{"compound": "Ga2NiY", "space_group": "Cmcm", "system": "(001) surface plane, film 13.1 angstroms in thickness", "method": "DFT (PBEsol)", "D(E) averaged from about 0.2 eV below to about 0.2 eV above EF [states/eV per atom]": 0.659}
{"compound": "Au2IrMg3", "space_group": "P4/mmm", "system": "(110) surface plane, film 6.6 angstroms in thickness", "method": "optB86b-vdW", "remark": "doubtful", "D(E) averaged from about 0.2 eV below to about 0.2 eV above EF [states/eV per atom]": 0.386}
{"compound": "NbMoRuC", "space_group": "P-6m2", "system": "(11-20) surface, 6.0 Å film", "method": "r2SCAN+D3(BJ)-ATM", "D(E) averaged from about 0.2 eV below to about 0.2 eV above EF [states/eV per atom]": 0.703}
{"compound": "In8AuPd6", "space_group": "R-3", "system": "(11-20) surface plane, film 7.8 angstroms in thickness", "method": "r2SCAN+SOC", "D(E) averaged from about 0.2 eV below to about 0.2 eV above EF [states/eV per atom]": 0.406}
{"compound": "Hf6InN", "space_group": "R-3", "method": "r2SCAN+SOC", "D(E) averaged from about 0.2 eV below to about 0.2 eV above EF [states/eV per atom]": 0.731}
{"compound": "Pt12W", "space_group": "Im-3", "system": "(001) surface plane, film 11.1 angstroms in thickness", "method": "DFT (PBEsol)", "D(E) averaged from about 0.2 eV below to about 0.2 eV above EF [states/eV per atom]": 1.205}
{"compound": "InY5Te4", "space_group": "I4/m", "method": "DFT (PBEsol)", "D(E) averaged from about 0.2 eV below to about 0.2 eV above EF [states/eV per atom]": 0.418, "G_VRH [GPa]": 32.77, "polycrystalline Young's modulus (Hill) [GPa]": 83.92, "stiffness matrix element C11 [GPa]": 138.7, "stiffness matrix element C12 [GPa]": 34.69, "stiffness matrix element C13 [GPa]": 14.56}
{"compound": "Ti2Se", "space_group": "C2/m", "system": "(100) surface plane, film 13.7 angstroms in thickness", "method": "DFT-LDA", "D(E) averaged from about 0.2 eV below to about 0.2 eV above EF [states/eV per atom]": 1.107}